Simulation summary

BeMgO2 (space group P3m1) was studied in DFT (PBEsol), where its hole mass (harmonic mean over directions) equals 2.955 m_e. ScInO₃ (space group R3̄, no. 148) was studied in WC, where its formation energy equals -2.7 eV per atom. HgZnSSe (space group P3m1, no. 156) was studied in DFT (PBEsol), where its volume equals 24 Å³ per atom. CoPt₂Cu (space group Pmmm, no. 47) was studied in SCAN (remark: doubtful: it includes the strain energy of another functional's geometry), where its formation energy equals -0.2 eV per atom.